UNCl (P4/nmm), +1% uniaxial strain along [001] by optB86b-vdW+U+SOC => net magnetic moment μ 0.5 Bohr magnetons per atom
WMoSi4C6 (P3m1) by PBEsol => density of states within about 0.4 eV of the Fermi energy 0.320 states/eV per atom